We ran PBEsol on Ge$_{4}$LaRh$_{6}$ (P-6m2) and found that its DOS within ~0.4 eV of E$_{F}$ is 0.411 states/eV per atom. When Al$_{2}$GaN$_{2}$P (P3m1) is calculated with PBEsol (remark: without LO-TO splitting), the maximum zone-center phonon frequency (no LO-TO splitting) is 696 cm⁻¹. We ran SCAN+rVV10 on AlBHgO$_{6}$Sn (R3) and found that its computed energy band gap is 1.80 eV. We ran EAM (force field) on a (100) slab of MoTa$_{3}$ (C2/m) (13.8 Å thin film) and found that its E$_{surf}$ is 2.08 J m⁻². We ran PBEsol on the neutral scandium vacancy in Mg$_{4}$ScZn$_{5}$ (P4/mmm) (40-atom host supercell) and found that its DOS within ~0.4 eV of E$_{F}$ is 0.385 states/eV per atom. We ran BEEF-vdW on MoTaNbAlC3 (Pm) and found that its DOS within ~0.4 eV of E$_{F}$ is 0.375 states/eV per atom. When the neutral barium vacancy in Ba$_{4}$O$_{12}$Sn$_{3}$Sr (Im-3m) (40-atom supercell, elemental reference states) is calculated with HSE06 (remark: doubtful: it includes the strain energy of another functional's geometry), the E$_{f}$ is 10.65 eV. We ran mBEEF on K2PdS2 (Immm) and found that its computed width of the largest electronic gap close to E$_{F}$ is 1.580 eV and its computed energy gap between occupied and unoccupied states is 1.580 eV. We ran MACE-MPA-0 (machine-learned potential) on cobalt on the ruthenium site in Ga$_{3}$PtRu$_{2}$ (P4/mmm) (sublattice concentration 1/8) and found that its substitutional energy is 0.23 eV. When a (100) slab of Al$_{2}$Ir$_{2}$La (thickness ≈ 8 Å, indices referred to the ordered cell, In substituted for the outermost Al) is calculated with PBEsol, the work function Φ is 3.94 eV. We ran PET-OMat-S (machine-learned potential) on the (001) surface of MgAgBi (P4/nmm) (20.6 Å film) and found that its E$_{surf}$ is 0.20 J m⁻². We ran HISS on a (0001) slab of Ba$_{2}$F$_{6}$Ni (thickness ≈ 9 Å, indices referred to the ordered cell, Sr substituted for the outermost Ba) and found that its magnetic moment per atom is 0.22 Bohr magnetons per atom. When Co$_{5}$Zr (F-43m) is calculated with r2SCAN, the lattice parameter a is 6.716 angstrom. When InLiMgO$_{3}$ (Imm2) is calculated with PBEsol, the m$_{e}$* is 0.30 m0. When a neutral Ti interstitial in MgHfTi2O7 (C2) (33-atom cell, from the pure elements) is calculated with MS-PBEl (remark: doubtful: it includes the strain energy of another functional's geometry), the E$_{f}$ is 1.58 eV. When BaSrHfS4 (Cmmm) is calculated with HSE06, the heat of formation is -2.07 eV atom⁻¹.